First-principles data

1. LiF (100) surface, ligand transfer F* + Zn(C2H5)2 → C2H5* + ZnF(C2H5), which hands C2H5 to a top Li atom (originally bonded to 5 F), lateral cell area of 1.18 nm²: r2SCAN+rVV10 (remark: this method missed its lab check on barriers; a higher saddle may lie on the way; no saddle was found) overall activation barrier including product desorption (maximum energy increase from any state to a subsequent one) 3.05 eV
2. AlF3/α-AlF3(01-12) with one AlF3 unit added, ligand transfer F* + Hhfac → hfac* + HF, which hands hfac to the added Al atom (originally bonded to 5 F), lateral cell area of 1.92 nm²: HSE06-D3(BJ)//r2SCAN+rVV10 (remark: r2SCAN+rVV10 missed its lab check on barriers; a higher saddle may lie on the way; a lower path may exist; the barrier may be largely the molecule's release from another site; the product has a lower form) overall activation barrier including product desorption (maximum energy increase from any state to a subsequent one) 2.34 eV